First-principles data

P substituting for Si near the interface of SiO2 on Si3N4, 0.9 Å from interface 2 in a-SiO2, coordinated by 1 N and 3 O by HSE06 hybrid DFT (remark: one site in one model; this method missed its lab check) => Fermi contact term of the P-31 hyperfine interaction on the highest-spin-density atom, charge state 0 3315.3 MHz